First-principles data

compound; case; method; remark; longitudinal surface stress along the 5.08 Å edge of the surface cell (negative if compressive) [N/m]; surface stress σs perpendicular to the 5.08 Å cell vector (negative if compressive) [N/m]; abs. shear surface stress (along the 5.08 Å cell axis) [N/m]
free-standing ZrO₂ slab (parent phase: polar orthorhombic Pca21, orientation: (110), cation layers: 8); polar axis c, with 2 × (O replaced by 2 F) on each face per 37 Å² cell; r2SCAN+rVV10; not checked against measurements; -0.91; -0.78; 0.00